triclinic Mn3Pd2Au4 (P-1, triclinic); r2SCAN meta-GGA; magnetic moment 0.00 μB/atom
monoclinic Ni5Ir (C2/m, monoclinic); r2SCAN meta-GGA; logarithmic derivative of the magnetic moment with respect to volume 0.68; K 237 GPa
monoclinic Mg4RhGe (C2/c, monoclinic); r2SCAN meta-GGA; 4d-projected local density of states at the Fermi level per eV per rhodium atom 0.52; 4s-projected local density of states at the Fermi level per eV per germanium atom 0.040; 4p-projected local density of states at the Fermi level per eV per germanium atom 0.48
BaRh(BO3)2 (R-3); r2SCAN meta-GGA; average partial charge on barium by Bader partitioning 1.69 e; average partial charge on rhodium by Bader partitioning 1.77 e; average partial charge on boron by Bader partitioning 2.40 e; average partial charge on oxygen by Bader partitioning -1.38 e
monoclinic Hf2CuGe2 (C2/m, monoclinic); r2SCAN meta-GGA; average interband dielectric loss factor ε″ over the 800–2500 nm band 27
matlockite (PbClF) (P4/nmm); r2SCAN shifted to the HSE06 gap; ordinary refractive index at 589 nm 2.15; c-axis refractive index at 589 nm 2.04; vs experimental value: refractive index = 2.145 (matlockite, single crystal, at 589.3 nm, in the basal plane, prism method), refractive index = 2.006 (matlockite, single crystal, at 589.3 nm, along c, prism method)
trigonal Hf6CO (P-31c, trigonal); r2SCAN meta-GGA (remark: metallic, and in good metals electrons carry most of the heat); electronic part of the thermal conductivity at 300 K derived from the electrical resistivity via the W–F law 12 W/m·K; Pugh's ductility index (B/G) 1.80; speed of longitudinal sound waves 4.52 km s⁻¹; sound velocity v_T (shear mode) 2.55 km s⁻¹; v_m 2.84 km s⁻¹; Debye temperature 325 K; minimum phonon thermal conductivity 0.79 W/m·K
Pt2InSn2 (P63/mmc); r2SCAN meta-GGA; C11 157 GPa; C12 103 GPa; C13 91.3 GPa; C33 183 GPa; C44 52.1 GPa